Computed values

According to r2SCAN+rVV10, a neutral Pd-site vacancy (VPd) in PbPdO2 (lead palladium oxide) (Imma, #74) (32-atom supercell, referenced to the pure elements) has an E_f of 2.10 eV.
At the r2SCAN meta-GGA level, a neutral In-site vacancy (VIn) (site 1 of 5) in ordered InP0.5As0.5 (Pmm2, #25) (32-atom supercell, referenced to the pure elements) (remark: doubtful) shows an E_f of 3.80 eV.